Computed values

Calculations on CuAu-ordered GaAlAs2 with PET-OMAD-S (machine-learned potential) yield a volume of 22.8 Å³ per atom.